Simulation summary

With r²SCAN+SOC, we obtain for Co(Au) in A15 Ti3Au (25% Co-doped) a density of electronic states g(E) within roughly 0.4 eV on either side of the Fermi level of 1.108 states/eV per atom. With DFT-r2SCAN, we obtain for Mg4NbSbAs6 (Cm) (remark: doubtful: the gap is so narrow that the bands may be inverted) a hole effective mass m_h* harmonically averaged over directions of 0.769 m₀. With rVV10, we obtain for VPt3S2Se6 (Pm) a cell parameter a of 5.328 Å, a lattice parameter b of 3.705 Å, a c-axis length of 12.86 Å, a crystal density of 7.684 g/cc, a mean nearest-neighbour distance of 2.496 Å and a lattice angle β of the conventional cell of 90.36 degrees. With rVV10, we obtain for neutral Se(Pt) (site 2 of 2) in TiPt4Se10 (P-3m1) (45-atom supercell, referenced to the pure elements) a defect formation energy of 1.57 eV. With DFT-PBEsol, we obtain for Mg2Cu3Ga (P6_3/mmc) (remark: doubtful) a density of electronic states g(E) within roughly 0.4 eV on either side of the Fermi level of 0.256 states/eV per atom. Calculations on Ag substituting for Zn in Mg2ZnO3 (P-3m1) (1 in 4) with LAK yield a total magnetic moment per cell of 1 μB and a maximum spin magnetic moment on a single atom of 0.468 μB. Calculations on the (10-10) surface plane of SrIn5 (P6/mmm) (9.0-Å-thick slab) with r²SCAN+SOC yield a specific surface energy of 0.57 J/m^2. Calculations on the (100) surface plane of Ba2Fe2OSe2F2 (I4/mmm) (6.2-Å-thick slab) with DFT-r2SCAN yield a specific surface energy of 0.82 J/m^2. Calculations on Ga(Mo) in TaWMo2Se8 (Imm2) (on 1 of 4 sublattice sites) with rev-vdW-DF2 (remark: doubtful: the cells may differ in a second way, such as a distortion that only some of them made, so their differences needn't come from the stated change) yield a density of electronic states g(E) within roughly 0.4 eV on either side of the Fermi level of 0.472 states/eV per atom. With DFT-PBEsol, we obtain for neutral Ti(W) in TiTaWMo (F-43m) (simulation box of 32 atoms) a density of electronic states g(E) within roughly 0.4 eV on either side of the Fermi level of 1.180 states/eV per atom. With HSE06+D3, we obtain for a two-dimensional (2D) nanosheet of ordered InSe0.75S0.25 (P2/m) (1-layer-thick film) a mean nearest-neighbour distance of 2.595 Å, an out-of-plane distance between the outermost atoms of 5.349 Å, a cell parameter a of 3.984 Å and a lattice parameter b of 6.898 Å. With DFT-r2SCAN, we obtain for neutral V(Sc) (site 2 of 2) in Sc3ZrN4 (Cmmm) (32-atom supercell, referenced to the pure elements) a defect formation energy of 5.37 eV. With DFT (LDA), we obtain for the (100) surface plane of CsCdAs (P4/nmm) (9.2-Å-thick slab) an ionization potential (IP) of 2.77 eV. Calculations on neutral Mn(Rh) in Ca2MnRh3 (R-3m) (36-atom supercell, referenced to the pure elements) with DFT-r2SCAN (remark: doubtful: it includes the strain energy of another functional's geometry) yield a defect formation energy of 0.76 eV. Calculations on Fr5CuO2Po (P4/mmm) with PBEsol0 yield a calculated largest energy gap near the Fermi level of 2.034 eV and a calculated electronic gap between occupied and empty levels of 2.034 eV. With DFT-r2SCAN, we obtain for Ge substituting for Al (site 1 of 2) in Al (P4132) (1 in 40) a cell parameter a of 6.905 Å, an average distance from the dopant site to its 12 nearest neighbors of 2.847 Å and a ΔV/V (per-atom volumes) of 0.181 %.